We ran r2SCAN on neutral interstitial N (N<sub>i</sub>) in FeCo<sub>2</sub>NiB<sub>4</sub> (space group Amm2) (calculated in a cell of 24 atoms) and found that its density of states within about 0.4 eV of the Fermi level is 0.399 states/eV per atom, its spin polarisation near the Fermi level is -1.88 %, its net spin moment of the cell is 5.448 μB and its largest spin moment on one atom is 1.625 μB.
We ran PBEsol on a neutral Ti vacancy (site 1 of 3) in WTi7N8 (space group P-3m1) (32-atom cell) and found that its density of states within about 0.4 eV of the Fermi level is 0.498 states/eV per atom.
We ran WC on Fe at the Ni position (FeNi) in NiO (nickel oxide) (space group I4/mmm) (biaxial ε<sub>∥</sub> = +2.4% on (001), 25% Fe) (remark: not the ground state) and found that its density of states within about 0.4 eV of the Fermi level is 1.047 states/eV per atom, its spin polarisation near the Fermi level is -48.32 %, its net spin moment of the cell is 8.032 μB and its largest spin moment on one atom is 3.528 μB.
We ran LDA on Th3Rh3Al2Ga (space group Amm2) and found that its density of states within about 0.4 eV of the Fermi level is 0.659 states/eV per atom.